1. polar o-HfO2 (011) (bulk Pmn2_1, free-standing slab, 5 cation layers), orientation given for a 3.4 × 5.1 × 3.8 Å bulk cell, each surface with 2 NH in place of 2 O per 43 Å²: r²SCAN on r²SCAN+rVV10 geometries (remark: not checked against measurements; it may have no barrier to the lower form; sensitive to the arrangement of H; only metastable) vacuum level at the polarization's positive face minus that at its negative face -2.17 eV